First-principles data

NiAs-type PtBi in P63/mmc by r2SCAN => unscreened plasma energy of free electrons 7.20 eV, least unscreened plasma energy over polarisations 6.52 eV, lowest plasmon 13.20 eV, plasmonic quality −ε1/ε2 at 633 nm 0.72, sunlight absorbed by an opaque piece 29 %, daylight through a 10 nm film 23 %